{"compound": "Hf2Fe3Ga4", "space_group": "Fmmm, no. 69", "method": "DFT-r2SCAN", "electrons per atom (filled shells, Hf 5d)": 3.1, "band centre from the Fermi level (filled shells, Hf 5d) [eV]": -2.42, "electrons per atom (filled shells, Fe 3d)": 6.8, "band centre from the Fermi level (filled shells, Fe 3d) [eV]": -2.55, "electrons per atom (filled shells, Ga 4s)": 1.1, "band centre from the Fermi level (filled shells, Ga 4s) [eV]": -6.83}